Task: estimate the r2SCAN result for hexagonal Ir3 Zr7 [P6_3mc] (remark: metallic, and in good metals electrons carry most of the heat).
Answer: bulk/shear modulus ratio 3.35, longitudinal sound velocity v_L 4.26 km/s, transverse speed of sound 1.97 km/s, average sound velocity 2.22 km/s, Debye temperature θ_D 238 K and κ_min 0.60 W/m-K

Task: estimate the r2SCAN result for hexagonal Co3 Ga2 Pr1 [P6/mmm].
Answer: total moment (4f moments not included) 0.00 μB per formula unit

Q: What does r2SCAN give for Ag3OsI2F6 [C2/m]?
A: The energy separation to the next valence band of the same spin is 0.00 eV.

Q: What does r²SCAN+rVV10 shifted to the HSE06 gap give for triclinic C9H11NO3S [P-1]?
A: The principal refractive index at 589 nm (axis inclined 19° to c) is 1.66, the 589 nm refractive index along an indicatrix axis inclined at 34° to b is 1.78 and the 589 nm refractive index along an indicatrix axis inclined at 49° to a is 1.81.

Task: estimate the r2SCAN result for K2CrF8 [C2/m].
Answer: ΔH_f -2.49 eV per atom

Task: estimate the r2SCAN result for orthorhombic Bi1 Ni1 [Cmcm].
Answer: elastic shear modulus 31.5 GPa, Young's modulus 85.3 GPa, lateral contraction ratio ν 0.35, D_calc 11.9 g cm⁻³, bulk modulus under hydrostatic loading 96.8 GPa and A_U 0.68

Task: estimate the r²SCAN+U result for monoclinic F3 K1 O1 V1 [C2/m].
Answer: mean-field critical temperature 6.7 K, T_CW -3.1 K, bandwidth of spin-wave excitations 4.3 meV and spin-wave velocity along the fastest direction 1.4 km/s

Q: What does r²SCAN+rVV10 give for Tl3Ba2NpS6 [C2/m]?
A: The average electron effective mass is 5.60 m_0.

Task: estimate the r2SCAN result for monoclinic Al4 Na14 O13 [P2_1/c].
Answer: calculated minimum vertical gap between the valence and conduction bands 3.25 eV

Q: What does r²SCAN+rVV10 give for the 121Sb Mössbauer spectrum of Ba2PdAuSb2 [P-6m2]?
A: The mean isomer shift δ with respect to InSb is 1.23 mm/s.

Task: estimate the r2SCAN result for hexagonal In1 Pd1 U1 [P-62m].
Answer: C11 124 GPa, C12 54.2 GPa, C13 90.4 GPa, C33 131 GPa and C44 51.9 GPa

Task: estimate the r²SCAN+rVV10 result for monoclinic Cl8 Ga2 Pa1 Tl1 [P2/m].
Answer: conduction-band density-of-states effective mass 25 m_0, effective conduction band density of states (300 K) 3.1e+21 per cm³, energy difference between the first and second conduction bands 0.19 eV, hole eff. mass 6.0 m_0, in-plane hole mass 4.9 m_0 and density of states effective mass of holes 8.4 m_0